According to DFT-r2SCAN, Ca2BiO4 (space group Pbam) has a shear elastic modulus of 55 GPa and a Young modulus of 143 GPa.
At the DFT-r2SCAN level, trigonal FeZrSbO6 (space group P312) shows a density ρ of 5.82 g/cm³, an energy above the convex hull of competing phases of 54 meV/atom and a cohesive energy of 5.57 eV atom⁻¹.
According to DFT-r2SCAN, orthorhombic Sc2SiSe (space group Cmcm) has a density ρ of 4.26 g/cm³, an energy above the convex hull of competing phases of 5 meV/atom and a DOS at E_F of 0.44 per eV per atom.
At the DFT (LDA) level, Ba3CaPd (space group Cm) shows a density ρ of 4.69 g/cm³, an energy above the convex hull of competing phases of 38 meV/atom and a DOS at E_F of 0.83 per eV per atom.
At the DFT-r2SCAN level, kalistrontite (K2Sr(SO4)2) shows an E_f of -2.23 eV atom⁻¹.
According to r2SCAN+rVV10, trigonal SrMg2P2 (space group P-3m1) has a total magnetic moment per atom of 0.00 μB/atom.
According to DFT-r2SCAN, RhAuSn2 (space group P-3m1) has a density ρ of 10.80 g/cm³, an energy above the convex hull of competing phases of -21 meV/atom, a cohesive energy of 4.18 eV atom⁻¹ and a DOS at E_F of 0.40 per eV per atom.
At the DFT-r2SCAN level, PbZn2SiN4 (space group Pmn21) shows a shear elastic modulus of 84 GPa and a Young modulus of 214 GPa.
At the DFT-r2SCAN level, monoclinic LaTa2O6 (space group C2/m) shows an E_f of -3.24 eV atom⁻¹.
At the DFT-r2SCAN level, Sr2FeAlO6 (space group P4/mmm) shows a density ρ of 5.39 g/cm³, an energy above the convex hull of competing phases of 18 meV/atom, a cohesive energy of 5.48 eV atom⁻¹ and a DOS at E_F of 0.25 per eV per atom.
At the DFT-r2SCAN level, cubic Ti2MoIr(111) surface (space group Fm-3m) shows a work function Φ of 3.65 eV.
According to DFT-r2SCAN, Ho2Ir2Si (space group Immm) has a density ρ of 12.76 g/cm³, an energy above the convex hull of competing phases of 55 meV/atom and a DOS at E_F of 0.66 per eV per atom.